Computed values

When the YFeO$_{3}$(110) [Pnma]/PbSb$_{2}$O$_{6}$(11-20) [P-31m] interface is calculated with r2SCAN+rVV10, the work of interfacial separation is 2.17 J/m², the shortest interatomic distance across the interface is 1.92 angstrom and the interface dipole is -1.84 eV.
When the Pt$_{2}$Si$_{3}$(0001) [P6$_{3}$/mmc]/Mg(0001) [P6$_{3}$/mmc] interface is calculated with r2SCAN+rVV10, the work of interfacial separation is 2.21 J/m², the shortest interatomic distance across the interface is 2.59 angstrom and the contact potential difference V$_{CPD}$ is 0.83 eV.